DFT results

HfIr2Al3 (space group Pmc2_1, No. 26) / r2SCAN / mean Bader charge (Hf): 1.64 e / mean Bader charge (Ir): -3.59 e / mean Bader charge (Al): 1.85 e
SrHgPb (space group P6_3mc, No. 186) / HSE06 / theoretical band gap: 0.00 eV
Pd6Pt2Al (space group C2/m) / r2SCAN / field gradient Vzz (Al): -0.87 ×10²¹ V/m² / field gradient's asymmetry (Al): 0.10 / quadrupole coupling size (Al): 3.09 MHz / highest NQR line (Al): 0.925 MHz
V6Mn5Ni (space group Immm, No. 71) / r2SCAN / magnetisation: 0.072 T / spin polarisation at Fermi level: -12 %
Fr4Np3Si4O17 (space group C2/m, No. 12) / r²SCAN+U / energy above hull: 0.0 meV/atom / density: 6.55 g/cm³
AuSe2 (space group P2_1/m, No. 11) / r2SCAN / volume: 24.0 Å³ per atom
CaYPd5Ge2 (space group P4/mmm) / r2SCAN / unscreened plasma energy of free electrons: 4.37 eV / lowest plasmon: 11.63 eV / plasmonic quality −ε1/ε2 at 633 nm: 0.69 / sunlight absorbed by an opaque piece: 38 % / daylight through a 10 nm film: 34 % / width of hyperbolic range: 0.00 eV
Rb3Ta2NCl10 (space group I4/mmm, No. 139) / r²SCAN+rVV10 / electrons per atom (filled shells, Cl 3p): 5.5 / band centre from the valence band top (filled shells, Cl 3p): -1.60 eV
ZnIn2Cl2F2 (space group C2/m, No. 12) / r²SCAN+rVV10 / electron effective mass: 0.60 electron masses
NiSe2Br (space group C2/m, No. 12) / r²SCAN+rVV10 / formation energy: -0.29 eV per atom
Ta4Nb3Au (space group Pmmm, No. 47) / r2SCAN / states at the Fermi level: 0.85 per eV per atom
MgIn2VO6 (space group P1, No. 1) / r²SCAN+U / hole mass (at 23° from [1−11]): 3.0 m_e / hole mass (at 12° from [111]): 4.8 m_e / hole mass (at 15° from [10−1]): 14 m_e